Computed values

Ag₂InSe₆Sr₂Y [Cm] | r²SCAN (remark: doubtful: this method may have relaxed the cell to another structure than the given one) | electron effective mass 0.20 m_e
BiO₆ScZn₂ [R3] | PBEsol | electron effective mass 0.30 m_e